{"formula": "Ga1 Sb1 Zr4", "sg": "P4/mcc, no. 124", "xc": "HSE06", "density of states within about 0.4 eV of the Fermi energy [states/eV per atom]": 0.496}
{"formula": "Ag1 Cu8 Pt3", "sg": "Pmmm, no. 47", "xc": "optPBE-vdW", "density of states within about 0.4 eV of the Fermi energy [states/eV per atom]": 0.430}